{"compound": "copper dialuminide", "space_group": "I4/mcm", "system": "interstitial Cu, in an open site, not as a dumbbell, lowest such form found", "method": "r2SCAN + dilute-defect thermodynamics", "remark": "not checked against measurements", "effective (Arrhenius) formation energy at 300 °C (stoichiometric crystal) [eV]": 1.23, "effective (Arrhenius) formation energy at 300 °C (0.2 at.% excess Al) [eV]": 1.68, "effective (Arrhenius) formation energy at 300 °C (0.2 at.% excess Cu) [eV]": 0.77}
{"compound": "Pt2Si", "space_group": "I4/mmm", "system": "Pt on Si's site", "method": "RPBE + dilute-defect thermodynamics", "remark": "not checked against measurements", "effective (Arrhenius) formation energy at 300 °C (stoichiometric crystal) [eV]": 2.59, "effective (Arrhenius) formation energy at 300 °C (0.2 at.% excess Pt) [eV]": 1.03, "effective (Arrhenius) formation energy at 300 °C (0.2 at.% excess Si) [eV]": 5.25}
{"compound": "calcium monosilicide", "space_group": "Cmcm", "system": "interstitial Si, in an open site, not as a dumbbell, lowest such form found", "method": "RPBE + dilute-defect thermodynamics", "remark": "not checked against measurements", "effective (Arrhenius) formation energy at 300 °C (stoichiometric crystal) [eV]": 2.35, "effective (Arrhenius) formation energy at 300 °C (0.2 at.% excess Ca) [eV]": 3.58, "effective (Arrhenius) formation energy at 300 °C (0.2 at.% excess Si) [eV]": 1.36}
{"compound": "zirconium trialuminide", "space_group": "I4/mmm", "system": "interstitial Al, Al-Al dumbbell on Al's site, oriented about ⟨001⟩, D023 structure", "method": "PBEsol + dilute-defect thermodynamics", "remark": "not checked against measurements", "effective (Arrhenius) formation energy at 300 °C (stoichiometric crystal) [eV]": 2.36, "effective (Arrhenius) formation energy at 300 °C (0.2 at.% excess Al) [eV]": 1.89, "effective (Arrhenius) formation energy at 300 °C (0.2 at.% excess Zr) [eV]": 2.76}
{"compound": "LuAl2", "space_group": "Fd-3m", "system": "Al-on-Lu antisite defect", "method": "r2SCAN + dilute-defect thermodynamics", "remark": "not checked against measurements", "effective (Arrhenius) formation energy at 300 °C (stoichiometric crystal) [eV]": 1.71, "effective (Arrhenius) formation energy at 300 °C (0.2 at.% excess Al) [eV]": 0.00, "effective (Arrhenius) formation energy at 300 °C (0.2 at.% excess Lu) [eV]": 3.42}
{"compound": "scandium trialuminide", "space_group": "Pm-3m", "system": "interstitial Sc, in an open site, not as a dumbbell, lowest such form found", "method": "RPBE + dilute-defect thermodynamics", "remark": "not checked against measurements", "effective (Arrhenius) formation energy at 300 °C (stoichiometric crystal) [eV]": 3.98, "effective (Arrhenius) formation energy at 300 °C (0.2 at.% excess Al) [eV]": 5.08, "effective (Arrhenius) formation energy at 300 °C (0.2 at.% excess Sc) [eV]": 2.84}
{"compound": "YAl3", "space_group": "P6_3/mmc", "system": "Al-on-Y antisite defect", "method": "PBEsol + dilute-defect thermodynamics", "remark": "not checked against measurements", "effective (Arrhenius) formation energy at 300 °C (stoichiometric crystal) [eV]": 1.60, "effective (Arrhenius) formation energy at 300 °C (0.2 at.% excess Al) [eV]": 0.00, "effective (Arrhenius) formation energy at 300 °C (0.2 at.% excess Y) [eV]": 4.10}
{"compound": "palladium silicide", "space_group": "P-62m", "system": "Pd-on-Si antisite defect, site of multiplicity 2 and symmetry -6.., lowest such form found", "method": "PBEsol + dilute-defect thermodynamics", "remark": "not checked against measurements; the crystal distorts easily, so it may depend on the cell", "effective (Arrhenius) formation energy at 300 °C (stoichiometric crystal) [eV]": 1.77, "effective (Arrhenius) formation energy at 300 °C (0.2 at.% excess Pd) [eV]": 0.01, "effective (Arrhenius) formation energy at 300 °C (0.2 at.% excess Si) [eV]": 2.98}